DFT results

According to r²SCAN, Cu2Ba2Te4O11Br2 (P-1, #2) has a shortest Te–O bond length of 1.87 angstrom, a shortest Cu–O bond length of 1.94 angstrom, a shortest Ba–O bond length of 2.86 angstrom and a shortest Cu–Br bond length of 3.25 angstrom.

According to r²SCAN, Au5BaSi2 (Immm, #71) has a shortest Au–Si bond length of 2.42 angstrom and a shortest Ba–Si bond length of 3.48 angstrom.

At the r2SCAN+rVV10 level, Cs2MgI3Br (Immm) shows a shortest Mg–Br bond length of 2.70 angstrom, a shortest Mg–I bond length of 2.90 angstrom and a shortest Cs–I bond length of 3.79 angstrom.

According to r²SCAN, Ba6MgAu2 (Immm) has a distance between nearest gold atoms of 3.05 angstrom, a shortest Ba–Au bond length of 3.30 angstrom and a shortest Ba–Mg bond length of 3.67 angstrom.

At the r²SCAN level, Ga4Pd8Ca (I4/mmm, #139) shows a shortest Pd–Ga bond length of 2.58 angstrom and a shortest Ca–Pd bond length of 2.98 angstrom.

At the r²SCAN level, NiZn4Se5 (P1, #1) shows a shortest Ni–Se bond length of 2.39 angstrom and a shortest Zn–Se bond length of 2.44 angstrom.

According to r2SCAN+rVV10, C28H28N4O2S2 (P-1, #2) has a shortest H–N bond length of 1.04 angstrom, a shortest C–H bond length of 1.08 angstrom, a shortest C–O bond length of 1.33 angstrom, a distance between nearest carbon atoms of 1.34 angstrom, a shortest C–N bond length of 1.34 angstrom and a shortest C–S bond length of 1.68 angstrom.

According to r²SCAN, Zn3Au3Ti2 (R3m, #160) has a shortest Au–Zn bond length of 2.65 angstrom, a shortest Ti–Au bond length of 2.66 angstrom and a distance between nearest zinc atoms of 2.73 angstrom.

At the r2SCAN+rVV10 level, YGdPI2 (P3m1, #156) shows a shortest Y–P bond length of 2.79 angstrom, a shortest Gd–P bond length of 2.82 angstrom, a shortest Y–I bond length of 3.12 angstrom and a shortest Gd–I bond length of 3.14 angstrom.

At the r²SCAN level, Bi5MoZr10 (I422, #97) shows a shortest Mo–Bi bond length of 2.85 angstrom, a distance between nearest zirconium atoms of 2.85 angstrom, a shortest Zr–Mo bond length of 2.93 angstrom and a shortest Zr–Bi bond length of 3.00 angstrom.

At the r²SCAN level, LiYbC2N4 (Pbcn, #60) shows a shortest C–N bond length of 1.22 angstrom, a shortest Li–N bond length of 2.22 angstrom and a shortest Yb–N bond length of 2.28 angstrom.

At the r²SCAN level, AuPd4La2Ge3 (P-4m2, #115) shows a shortest Pd–Ge bond length of 2.43 angstrom, a shortest Pd–Au bond length of 2.65 angstrom and a shortest La–Pd bond length of 3.27 angstrom.

According to r²SCAN, Pu2Ba3O7 (I4/mmm, #139) has a shortest Pu–O bond length of 2.20 angstrom and a shortest Ba–O bond length of 2.54 angstrom.

According to r²SCAN, La7Pt3 (P63mc) has a shortest La–Pt bond length of 2.95 angstrom.

According to r2SCAN+rVV10, Tl2HfB2O6 (R-3m, #166) has a shortest B–O bond length of 1.37 angstrom, a shortest Hf–O bond length of 2.07 angstrom and a shortest Tl–O bond length of 2.87 angstrom.

According to r²SCAN, Ru2Y3Si4 (C2/m, #12) has a shortest Ru–Si bond length of 2.34 angstrom and a shortest Y–Si bond length of 2.90 angstrom.

At the r²SCAN level, Ir3Sc2Si4 (Cmce, #64) shows a shortest Ir–Si bond length of 2.40 angstrom and a shortest Sc–Si bond length of 2.83 angstrom.

At the r2SCAN+rVV10 level, PbAgNa2Cl6 (R3, #146) shows a shortest Ag–Cl bond length of 2.62 angstrom, a shortest Pb–Cl bond length of 2.74 angstrom and a shortest Na–Cl bond length of 2.75 angstrom.

At the r2SCAN+rVV10 level, MgCaSr2Se4 (P2/m, #10) shows a shortest Mg–Se bond length of 2.86 angstrom, a shortest Ca–Se bond length of 2.93 angstrom and a shortest Sr–Se bond length of 3.04 angstrom.

According to r2SCAN+rVV10, C7H2N4O4 (P2_1/c, #14) has a shortest C–H bond length of 1.08 angstrom, a shortest C–N bond length of 1.16 angstrom, a shortest O–N bond length of 1.21 angstrom and a distance between nearest carbon atoms of 1.37 angstrom.

According to r²SCAN, Ir2RhB2 (P2_1/m, #11) has a shortest Rh–B bond length of 2.11 angstrom, a distance between nearest boron atoms of 2.14 angstrom and a shortest Ir–B bond length of 2.16 angstrom.

At the r2SCAN+U level, K2CdPu3O12 (P-1) shows a shortest Pu–O bond length of 1.77 angstrom, a shortest Cd–O bond length of 2.26 angstrom and a shortest K–O bond length of 2.78 angstrom.

According to r²SCAN, Ca2Co2Ga (Immm) has a distance between nearest cobalt atoms of 2.36 angstrom, a shortest Co–Ga bond length of 2.48 angstrom and a shortest Ca–Co bond length of 3.00 angstrom.

According to r²SCAN, Li6Sb2S7 (C2/m, #12) has a shortest Sb–S bond length of 2.48 angstrom and a shortest Li–S bond length of 2.51 angstrom.